{"compound": "crystalline SiO2 in the α-cristobalite form, (101) face, with 4.9 F atoms/nm²", "system": "etch step (*O)2SiF2 + HF(g) + H2O(g) → (*O)SiF3 + *OH + H2O(g) (HF breaking the Si-O back bond, with H2O as the proton's relay; once the site has reacted with 1 HF), 1.63 nm^2 surface supercell", "method": "RPBE//r2SCAN+rVV10", "remark": "not checked against measurements", "ΔEco-ads of the two molecules prior to reaction (negative means binding) [eV]": -0.31, "overall reaction energy, separated reactants to separated products [eV]": 0.13, "reaction energy ΔE = E(separated products) − E(separated reactants), best site found [eV]": -0.29, "energy of reaction from the isolated reactants to the adsorbed products, without desorption [eV]": -0.03}
{"compound": "CCN* dissociation to C2* + N* on the (110) face of the γ phase of TiAl, Al-terminated", "method": "harmonic transition-state theory on optB88-vdW//rev-vdW-DF2", "remark": "the same calculation in rev-vdW-DF2 missed its lab check on barriers", "log10 of the forward rate constant in s⁻¹ at 200 °C": 8.4, "log10 of the forward rate constant in s⁻¹ at 300 °C": 9.2, "log10 of the forward rate constant in s⁻¹ at 400 °C": 9.8, "log10 of the reverse reaction rate per site in s⁻¹ at unit coverages and 300 °C": 0.4}